DFT results

1. As1 Ba1 S2 (space group P2_1/c, #14), electrons in the conduction band: r2SCAN + SOC thermoelectric power at 300 K and a carrier density of 1e+18 cm⁻³ -540 uV/K, thermoelectric power at 300 K and a carrier density of 1e+19 cm⁻³ -344 uV/K, thermoelectric power at 300 K and a carrier density of 1e+20 cm⁻³ -158 uV/K, thermoelectric power at 300 K and a carrier density of 1e+21 cm⁻³ -32 uV/K
2. wurtzite GaN (space group P6_3mc, #186), electrons in the conduction band: r2SCAN + SOC thermoelectric power at 300 K and a carrier density of 1e+18 cm⁻³ -280 uV/K, thermoelectric power at 300 K and a carrier density of 1e+19 cm⁻³ -111 uV/K, thermoelectric power at 300 K and a carrier density of 1e+20 cm⁻³ -29 uV/K